First-principles data

Within rev-vdW-DF2, the reaction HI* → H* + I* on Rh(111) precovered with 1.9 acac per nm² (1.57 nm² cell, acac: acetylacetonate) (remark: this method missed its lab check on clean surfaces' barriers; the saddle is mainly another motion than the bond's breaking) is found to have an activation barrier from the adsorbed reactant of 0.04 eV and a reverse activation barrier from the separately adsorbed products of 2.04 eV. Within HSE06 hybrid DFT, a Ge–F defect pair ($\mathrm{Ge_{Zr}}$–$\mathrm{F_{O}}$) in monoclinic ZrO$_{2}$ (space group P2$_{1}$/c) (charge 0, spin 1/2, on the O site with 3 Zr at a mean 2.09 Å, about C1 symmetry, nucleus: Ge with 4 O at 1.83 to 2.23 Å, part of the defect and with the most spin) (remark: this charge is never the stable one) is found to have a quadrupole coupling eQVzz/h of ⁷³Ge of 32.7 MHz, a field-gradient asymmetry η of 0.22, a net spin on the atom (in its Voronoi cell) of 0.479 electrons, a net s spin on the atom (in its PAW sphere) of 0.310 electrons and a net p spin on the atom (in its PAW sphere) of 0.125 electrons. an O vacancy holding one H in amorphous In-Sn oxide (In:Sn = 1:1) (Fermi level at the conduction band minimum, against ½O2 and ½H2) was studied in DD-PBE0 (remark: a learned potential made the glass; not checked against measurements), where its standard deviation over sites of the formation energy (charge +1) equals 0.44 eV. A Ce atom occupying an Al lattice site in monoclinic Al$_{7}$BN$_{8}$ (space group Cm) (an ordered alloy, on the 4b site with 4 N neighbours at a mean 1.90 Å) was studied in HSE06 hybrid DFT (remark: less sure for a partly filled d or f shell; a charge may not be stable; the carriers may be the host's own; the host's gap may be too narrow; not checked against measurements), where its transition level above valence band (-1/-2) equals 4.58 eV and its transition level below conduction band (-1/-2) equals 0.47 eV. Within harmonic transition-state theory on r2SCAN+rVV10//rev-vdW-DF2, the reaction CH3CH2OH* + Br* → CH3CH2O* + HBr* on Mo(110) precovered with 5.3 Br per nm² (1.12 nm² cell) (remark: the same calculation in rev-vdW-DF2 missed its lab check on clean surfaces' barriers; the layer rearranges into a higher form than its reference, and a lower one may exist) is found to have a log10 of the forward rate constant in s⁻¹ (200 °C, per site at unit coverages) of 0.5, a log10 of the forward rate constant in s⁻¹ (300 °C, per site at unit coverages) of 2.4, a log10 of the forward rate constant in s⁻¹ (400 °C, per site at unit coverages) of 3.9 and a log10 of the backward rate constant in s⁻¹ (300 °C, per site at unit coverages) of 9.3. Al(C$_{2}$H$_{5}$)$_{3}$ on NiAl(110) with mixed Al/Ni termination and a dmap precoverage of 2.4 per nm² (1.64 nm² cell, dmap: 1-dimethylamino-2-propoxide) was studied in rev-vdW-DF2 (remark: it may split as it lands; the layer has a lower arrangement that the search missed), where its net Bader charge on the adsorbate equals -0.02 e, its work function change on adsorption equals 0.03 eV and its highest harmonic wavenumber of the adsorbate equals 2984 cm-1. Within r2SCAN+rVV10, the reaction Cl(g) → Cl(surface) on initially bare Si$_{0.5}$Ge$_{0.5}$(100)-p(2×2) with buckled dimers after adsorption of 4.9 Cl per nm² (1.23 nm² cell) (remark: this method missed its lab check on metals; one random arrangement of the alloy) is found to have a mean reaction energy (from zero up to this coverage) of -3.85 eV. A W atom (bonded to 1 O at 1.99 Å and 10 W at 2.64 to 3.28 Å; 2.3 Å from the defect's centre; in the electrode's outer plane) at an O vacancy (1.8 Å into the monoclinic HfO2(010) from the electrode's outer plane) in a stack of W(110)/m-HfO$_{2}$(010)/W(110) stack with 5.6 extra O atoms per nm² was studied in PBEsol ΔSCF on r2SCAN geometries (remark: atoms' shifts narrowly missed their lab check; one small model of the interface), where its core-level W 4f7/2 binding energy (from the Fermi level, calibrated to one measured line) equals 31.37 eV, its core-level W 4f binding-energy shift (relative to the mean line inside the electrode without the defect) equals 0.23 eV, its initial-state part of the W 4f shift (relative to the mean line inside the electrode without the defect) equals 0.41 eV and its final-state (screening) part of the W 4f shift (relative to the mean line inside the electrode without the defect) equals -0.18 eV. interstitial gallium near the interface between amorphous SiO$_{2}$ and amorphous InGaZnO$_{4}$ in model 2 (0.9 Å into the amorphous InGaZnO4 from interface 2, bonded to 5 O at charge +3, bonded to 3 O + 1 Si at charge +1) was studied in HISS (remark: one site in one model; one charge is only metastable; not converged with the cell's size; an unsure charge correction; its depth differs with its charge; the same calculation in HSE06 missed its lab check), where its transition level above valence band of amorphous InGaZnO4 (+3/+2) equals 5.33 eV. a layer of atomic H on the ferromagnetic Co(0001) surface (14.7 H atoms/nm²) was studied in RPBE on rescaled rev-vdW-DF2 geometries (remark: the same calculation in rev-vdW-DF2 missed its lab check on pure metals), where its mean adsorption energy per H atom (H taken from gaseous ½ H2, negative if exothermic) equals -0.33 eV. Within r2SCAN meta-GGA, P42/nmc-phase Hf$_{0.5}$Zr$_{0.5}$O$_{2}$ with 6.25% Gd and 3.12% Si cation substitution, compensated by vacancies on 1.56% of the O sites (stress-free, one quasi-random Zr15Hf14Gd2SiO63 cell) (remark: not checked against measurements; the tetragonal cell is distorted, and is tetragonal only on average) is found to have a mean optical permittivity of 4.77. Within DD-r2SCAN, N on O's site in anatase TiO2 (space group I41/amd) (net spin 1 μB at charge 0 and 0 μB at charge -1) (remark: one charge is never the lowest (negative U); the host also self-traps holes; such barriers missed their lab check, and real ones can be far lower) is found to have a classical capture barrier from the configuration-coordinate curves (hole capture at charge -1) of 0.16 eV and a Marcus capture barrier (hole capture at charge -1) of 0.12 eV. Within RPBE, diffusion of the pair of substitutional Fe and a vacancy on Ti sites along the Σ13 (510)[001] symmetric tilt grain boundary in rock-salt TiN (remark: not checked against measurements) is found to have a migration barrier (along [001]) of 2.53 eV, a migration barrier (along [1-50]) of 3.38 eV, a migration barrier in the easiest direction minus the bulk's of -0.25 eV and a migration barrier in the easiest direction minus the bulk's, plus the segregation energy of -1.18 eV. the reaction OH* → H* + O* on Al/Cu-terminated θ-CuAl2(101) was studied in rev-vdW-DF2 (remark: not checked against measurements), where its reaction energy (each species adsorbed separately) equals -0.72 eV. Pd on N's site in MoN (space group Pnma) (rich limits set by the pure elements or spontaneous vacancies, ignoring other compounds) was studied in RPBE on r2SCAN geometries (remark: not checked against measurements; the perfect host can distort, which makes this less sure), where its solution energy (Mo-rich, Pd from bulk Pd) equals 4.67 eV and its solution energy (N-rich, Pd from bulk Pd) equals 5.11 eV. Within HSE06 on r2SCAN geometries, a Ga atom (bonded to 5 O; to 4 O without the defect; 2.44 Å from the defect) at an O vacancy holding two H (charge +2; as one H on metal and a hydroxyl; the missing O was bonded to 1 In and 2 Ga; nearest metals Ga at 1.9 Å, In at 2.2 Å, Ga at 2.5 Å, Ga at 2.8 Å and Ga at 3.6 Å) in amorphous In-Ga-O with In:Ga = 1:2 (remark: such values missed their lab check; a learned potential made the glass) is found to have a quadrupole coupling C_Q of ⁷¹Ga of -17.0 MHz. Within rev-vdW-DF2, the reaction SiCl4* → SiCl3* + Cl* on Si-terminated NiSi2(111) precovered with 15.6 Si per nm² (1.15 nm² cell) (remark: this method missed its lab check on clean surfaces' barriers) is found to have an activation barrier from the adsorbed reactant of 0.55 eV, an energy of the transition state relative to the gas-phase reactant of 0.19 eV and an energy of the transition state less that on the clean surface, both relative to the gas of -0.02 eV. Within LAK on r2SCAN geometries, an O atom (bonded to 2 Ga and 1 Zn; 2.82 Å from the defect) at interstitial H (charge -1; as a hydroxyl; nearest metals Ga at 2.5 Å, Ga at 2.5 Å, Ga at 2.6 Å, Ga at 3.0 Å and Ga at 3.1 Å) in amorphous Ga-Zn-O with Ga:Zn = 2:1 (remark: such values missed their lab check; a learned potential made the glass; metals trap two of the electrons; includes a lasting rearrangement of the glass; the sign means little, as η is near 1) is found to have a quadrupole coupling C_Q of ¹⁷O of -5.04 MHz. W diffusion along the coincidence interface of Mo(110) with Ti-terminated TiN(111) (matched at 14:13 surface cells, rotated by 0.8°, TiN strained by 0.2% and -2.7%) was studied in DFT (PBEsol) (remark: the same calculation in r2SCAN missed its lab check; an idealized interface), where its energy of the substitutional W above the most stable state of W there equals 0.00 eV and its energy of the pair of substitutional W and a vacancy on Mo sites above the most stable state of W there equals 2.91 eV. Within r2SCAN meta-GGA, an interstitial H atom in zinc-blende GaP (space group F$\bar{4}$3m) (net spin 1 μB at charge 0 and 0 μB at charge -1, in a metastable form at charge -1) (remark: one charge is never the lowest (negative U); such energies were too low in their lab check) is found to have a vertical emission energy if radiative (electron capture at charge 0) of 0.29 eV, a vertical photoionization energy (electron release from charge -1) of 0.76 eV, a vertical emission energy if radiative (hole capture at charge -1) of 1.09 eV and a vertical photoionization energy (hole release from charge 0) of 1.56 eV. the clean m-WO$_{3}$(001) surface with an adsorbed Cu_4 cluster (lowest form found, unreacted with the surface) was studied in r2SCAN+rVV10 (remark: this method missed its lab check; the flat form isn't level), where its binding energy per atom against isolated adatoms (positive if bound) equals -0.34 eV, its energy to detach one atom as an isolated adatom equals -0.29 eV, its energy per atom relative to the bulk metal equals 0.98 eV, its binding energy per atom against free atoms (positive if bound) equals 3.16 eV and its energy to split into adsorbed clusters of 2 and 2 atoms equals 0.17 eV. Within ωB97X-D3(BJ), gaseous MnCp(C2H4)(CO)2 (name: dicarbonyl(cyclopentadienyl)(ethylene)manganese) is found to have a shortest Mn-C distance (center to ligand) of 1.786 Å, a longest Mn-C distance (center to ligand) of 2.166 Å, a C-Mn-C angle of 91 degrees, a C-Mn-C2H4 angle of 94 degrees, a C-Mn-Cp angle of 122 degrees and a C2H4-Mn-Cp angle of 125 degrees. interstitial C near the interface of Al2O3 on 4H-SiC(0001) (3.6 Å into the 4H-SiC from interface 2, the C face, (000-1), of 4H-SiC against Al2O3, bonded to 1 C + 3 Si at charge +2, bonded to 1 C + 3 Si at charge -2, Fermi level at the VBM of 4H-SiC, against graphite) was studied in r2SCAN meta-GGA (remark: one site in one model; includes a wider rearrangement of the stack; not converged with the cell's size; not checked against measurements), where its formation energy (charge +1) equals 2.99 eV and its formation energy (charge -2) equals 7.07 eV. The reaction O-WCl4* + BEt3 → O-WEtCl3* + BEt2Cl (ligand swap with a co-reactant; following O-H* + WCl5 → O-WCl4* + HCl; the grafted W is bonded to one O and one OH of the surface) on silanol-terminated SiO$_{2}$(101) in the α-cristobalite structure, α$_{OH}$ = 4.9 OH/nm² (single silanols only) (1.63 nm² cell) was studied in r2SCAN+rVV10 (remark: the reference surface relaxed to a lower form), where its Bader charge of the reacting W atom at the transition state equals 2.37 e, its Bader charge of the reacting Cl atom at the transition state equals -0.64 e, its Bader charge of the reacting B atom at the transition state equals 1.91 e and its Bader charge of the reacting C atom at the transition state equals -0.40 e. The ligand transfer F* + Hhfac → hfac* + HF, which hands hfac to the added Ga atom (originally bonded to 6 F) on GaF$_{3}$(01$\bar{1}$2) with an extra GaF$_{3}$ formula unit (2.01 nm² cell) was studied in RPBE//r2SCAN+rVV10 (remark: not checked against measurements), where its adsorption energy before reaction (negative if bound) equals 0.74 eV and its reaction energy (from the separated reactants to the separated products, in the surface's lowest form found) equals 0.12 eV. A F–vacancy defect pair ($\mathrm{F_{i}}$–$\mathrm{V_{Ge}}$) in diamond-cubic Ge (at the measured lattice, charge 0, spin 1/2, about Cs symmetry, nucleus: Ge with 3 Ge at 2.46 to 2.57 Å and 1 F at 2.82 Å, 3.75 Å from the atom with the most spin, mean of 2 alike) was studied in DD-PBE0 on HSE06 geometries (remark: sensitive to the k-mesh; rough, as it's sensitive to the k-mesh; the isotropic part lacks core polarization), where its isotropic ⁷³Ge hyperfine coupling a equals -20.1 MHz and its axial ⁷³Ge hyperfine coupling b (A∥ = a + 2b) equals 0.38 MHz. N trapped at a vacancy of Ti in Ti2AlC (space group P63/mmc) (N next to 2 Al and 2 Ti, one Al atom moved from its own site to a site of Ti, including the vacancy's formation, N taken from NH3 with release of H2, removed Ti referred to the pure element) was studied in r2SCAN+rVV10 on rescaled r2SCAN geometries (remark: not checked against measurements), where its solution energy (without zero-point energy) equals 3.90 eV and its solution energy (with zero-point energy from r2SCAN) equals 3.46 eV. Within spin-polarized r2SCAN+rVV10 on geometries relaxed without spin, a shorted capacitor of polar (Pca21) Hf0.5Zr0.5O2 (001) between W(110) electrodes (8 cation planes thick, ordered alloy, bcc W strained to fit the film, abrupt single-domain model, polarization counted from cubic fluorite, with Mo in place of all the outermost cations and 1 O added for each outermost cation at its top interface, polarized away from the top interface) (remark: the same calculation in HSE06 missed its lab check; sensitive to spin) is found to have an electron barrier (interface that the polarization points away from) of 2.51 eV, an electron barrier (interface that the polarization points toward) of 2.03 eV, a hole barrier (interface that the polarization points away from) of 2.13 eV and a hole barrier (interface that the polarization points toward) of 2.60 eV. Within r2SCAN meta-GGA, a Sb atom occupying a Ga lattice site in cubic Ga$_{7}$AlAs$_{8}$ (space group F$\bar{4}$3m) (an ordered alloy, on the 4a site with 4 As neighbours at a mean 2.46 Å) is found to have a Bader charge of the Sb atom (defect charge +2) of 0.58 e, a Bader charge of the Sb atom (defect charge +1) of 0.58 e and a Bader charge of the Sb atom (defect charge 0) of 0.58 e. Within ωB97M-V/C-PCM//B3LYP-D4, the aqueous cleavage of the Si-Si bond of SiH(OH)2-SiH3 (a cluster model of silicon) by water (helped by NH3) (3 further explicit waters, etchant at 1 mol/L, an alternative to the lowest path found, associative path) (remark: this method missed its lab check) is found to have a Gibbs energy barrier at 25 °C (largest rise from the reactants or any minimum reached first) of 52.6 kJ/mol. Within r2SCAN meta-GGA, diffusion of interstitial Re in hexagonal ZrB$_{2}$ (space group P6/mmm) is found to have a magnetic moment of Re (at the transition state) of 0 μB, a relaxation volume (at the transition state) of 30.8 Å³, a shortest Re-B distance (at the transition state) of 1.98 Å and a shortest Re-Zr distance (at the transition state) of 2.38 Å. Within TASK, an Al vacancy near the interface of Si$_{3}$N$_{4}$ on the polar faces of Al$_{0.25}$Ga$_{0.75}$N (3.2 Å into the Al0.25Ga0.75N from interface 1, the metal face, (0001), of Al0.25Ga0.75N against Si3N4, at a site bonded to 4 N) (remark: one site in one model; shallow levels aren't counted; a nearby site is lower; a lower state of another sort isn't counted; the defect moves or rebonds away from this site; a broken-symmetry spin state) is found to have a stable charge with the Fermi level at the VBM of Al0.25Ga0.75N of 1 e and a stable charge with the Fermi level at the CBM of Al0.25Ga0.75N of -3 e.